Simulation summary

Q: What does transition-state theory on r²SCAN+rVV10 (no better than guessing on published processes) give for the initial uptake of tricarbonyl(trimethylenemethane)ruthenium after the inhibitor methanethiol (100 Pa; a full layer wherever it stays) on bare TiN(100) versus amorphous SiO2 with 4.1 OH per nm² (P_prec = 10 Pa) (remark: this method missed its lab check on sticking probabilities; first steps on ideal surfaces, not a film's selectivity; one patch of a glass that a learned potential made; the limits are for a further step that takes 1 s or no time; the reference surface relaxed to a lower form; the slab has a lower form; this approach missed its lab check on selectivity; uptake on TiN(100) is rough)?
A: The lower limit of the base-10 logarithm of the rate of uptake on TiN(100) relative to that on SiO2 at 150 °C is -16.5, the lower limit of the base-10 logarithm of the rate of uptake on TiN(100) relative to that on SiO2 at 250 °C is -13.5, the lower limit of the base-10 logarithm of the rate of uptake on TiN(100) relative to that on SiO2 at 350 °C is -11.4, the upper bound on log10(r_TiN(100)/r_SiO2) at 150 °C is -12.9, the upper bound on log10(r_TiN(100)/r_SiO2) at 250 °C is -9.1 and the upper bound on log10(r_TiN(100)/r_SiO2) at 350 °C is -5.7.